Computed values

Formula & Case & Functional & Remark & Rice-Wang strengthening energy per solute atom (positive = strengthening, negative = embrittling), solute in its most stable site on either fracture surface [eV] \\
\hline
In at the Mo Σ3 (112) symmetric tilt GB with [1-10] tilt axis (bcc) & one segregated atom for every 0.73 nm² of boundary & PBEsol & only its sign in r2SCAN was checked against measurements & -2.08 \\
titanium impurity at the CSL Σ3 (111)[1-10] symmetric tilt boundary in face-centred cubic copper & one segregated atom for every 0.66 nm² of boundary & RPBE & only its sign in r2SCAN was checked against measurements & -0.04 \\